Within HSE06, orthorhombic Ag3Cu in Pmmn, no. 59 is found to have a mean atomic volume of 16.4 Å³ per atom.
cubic F6RbRe in Fm-3m, no. 225 was studied in GGA-PBEsol (remark: without LO-TO splitting), where its maximum zone-center phonon frequency (no LO-TO splitting) equals 676 1/cm.
monoclinic O4Rb4Ru in C2/m, no. 12 was studied in MACE-MPA-0 (machine-learned potential), where its bulk modulus K equals 26 GPa.
monoclinic CdCs4Ge2Zn in C2/m, no. 12 (ε_biax = +3% in the (001) plane) was studied in r2SCANh, where its computed energy band gap equals 0.93 eV.
URuAl5 in P4/mmm was studied in HSE06 (remark: not the ground state), where its magnetic moment per atom equals 0.31 μ_B/atom.
wurtzite CdSe in P63mc was studied in rev-vdW-DF2, where its computed direct band gap equals 0.425 eV. In the lab, it shows a band gap of 1.75 eV (hexagonal).
La2CoLiC in P4/mmm was studied in GGA-PBEsol, where its lowest q = 0 optical phonon frequency ν_opt (minus sign if imaginary) equals 23.10 1/cm.
Within LDA, AgTeS2 in Pmn21 (+1% biaxial strain in the (010) plane) (remark: doubtful: the average over energy may be far from the value at the Fermi level itself, and can even change the other way) is found to have a N(E) within ~0.2 eV of EF of 0.217 states/eV per atom.
Within GGA-PBEsol, orthorhombic FeIrNbNi in Pmmm, no. 47 (120° spin spiral) is found to have an average nearest-neighbor distance ⟨dNN⟩ of 2.621 Å.
Within AM05, cubic Ba2CoLaO6 in Fm-3m, no. 225 (ε_biax = +2% in the (001) plane) is found to have a N(E) within ~0.2 eV of EF of 0.563 states/eV per atom, a spin polarisation in the vicinity of the Fermi level of -98.76 % and a highest spin magnetic moment among all atomic sites of 1.353 μB.
Within r²SCAN, cubic PuRh3 in Pm-3m, no. 221 (ε_biax = +2.4% in the (111) plane) (remark: without LO-TO splitting) is found to have a maximum zone-center phonon frequency (no LO-TO splitting) of 178 1/cm.
Within Stillinger-Weber (force field), monoclinic CdHgSeTe4Zn3 in Pm, no. 6 (+1.5% axial strain in the [010] direction) is found to have an E_strain of 1.116 meV per atom and a uniaxial stress (tension positive) of 0.835 GPa.
Within HISS, cassiterite (O2Sn) (+1.6% uniaxial deformation along [110], cell otherwise fixed) is found to have a computed energy band gap of 4.21 eV. Experimentally, unstrained O2Sn (tetragonal, P42/mnm) has a band gap of 3.6 eV.
Within r²SCAN, Ir2InB in Cmcm (+0.5% uniaxial strain along [010]) (remark: doubtful: the average over energy may be far from the value at the Fermi level itself, and can even change the other way) is found to have a N(E) within ~0.2 eV of EF of 0.291 states/eV per atom.
Within MS-PBEl, Fe11Si5 in Pm-3m (remark: doubtful: it includes the strain energy of another functional's geometry) is found to have a formation energy from the elements of -0.33 eV per atom.
hexagonal CNb2V in P63/mmc, no. 194 was studied in SevenNet-l3i5 (machine-learned potential), where its single-crystal elastic constant C44 equals 38.08 GPa, its Poisson's ratio (Hill) equals 0.373, its longitudinal sound velocity vl (polycrystalline) equals 5.744 km s⁻¹, its transverse wave speed cT in a polycrystalline solid equals 2.588 km s⁻¹ and its Debye temperature (elastic) equals 357.5 K.
Cd6S5Te in R3 (-0.5% uniaxial strain along [1-100]) was studied in GGA-PBEsol, where its me* equals 0.10 mₑ.
Within PET-OMAD-S (machine-learned potential), hexagonal Ga3Nb4 in P6/mmm, no. 191 (remark: without LO-TO splitting) is found to have a maximum zone-center phonon frequency (no LO-TO splitting) of 283 1/cm.
tetragonal CsHI2 in I4/mcm, no. 140 (-1% axial strain in the [100] direction) was studied in HSE06, where its computed energy band gap equals 4.77 eV.
Within GGA-PBE, hexagonal CCo3LaPt in P6/mmm, no. 191 is found to have a formation energy from the elements of -0.29 eV per atom.
Within GGA-PBEsol, rhombohedral Au4Br8Li3Na in R-3m, no. 166 (+2.4% biaxial (0001) strain at constant perpendicular cell length) is found to have an E_strain of 2.226 meV per atom and a mean in-plane normal stress in the tension-positive convention of 0.551 GPa.
rhombohedral AsP3Sc8Te4 in R-3m, no. 166 was studied in r²SCAN, where its N(E) within ~0.4 eV of EF equals 0.428 states/eV per atom.
Within GGA-PBEsol, tetragonal AgBaO4P in P-42c, no. 112 is found to have a lowest photon energy hν with α ≥ 10 μm⁻¹ of 5.436 eV, an optical reflectance for 589 nm light of 8.067 %, a refractive index n (λ = 589 nm) of 1.793, a k (589 nm) of 0.000, a refractive index n (λ = 193 nm) of 2.143 and a k (193 nm) of 0.594.
Within OFR2, cubic Hf4MnRu7Ta4 in P-43m, no. 215 is found to have a mean atomic volume of 15.8 Å³ per atom.